Simulation summary

Q: What does harmonic transition-state theory on RPBE//rev-vdW-DF2 give for SiHCl3* dissociation to SiCl3* + H* at the (0001) surface of ruthenium (remark: it probably has a faster way to split; the saddle is mainly another motion than the bond's breaking; the reactant is unbound in this method, so this means little)?
A: The log10 of the forward rate coefficient in s⁻¹ at 200 °C is 13.0, the log10 of the forward rate coefficient in s⁻¹ at 300 °C is 13.1 and the log10 of the forward rate coefficient in s⁻¹ at 400 °C is 13.1.

Task: estimate the harmonic transition-state theory on rev-vdW-DF2 result for N2H4* dissociation to 2 NH2* on Mo(110) pre-covered with 6.2 Br atoms/nm² (periodic surface cell of 1.12 square nanometres) (remark: this method missed its lab check on clean surfaces' barriers).
Answer: log10 of the forward rate coefficient in s⁻¹ at 200 °C 8.5, log10 of the forward rate coefficient in s⁻¹ at 300 °C 9.3, log10 of the forward rate coefficient in s⁻¹ at 400 °C 10.0 and log10 of the reverse rate coefficient in s⁻¹ per surface site at 300 °C, for unit coverages of the reacting species -13.7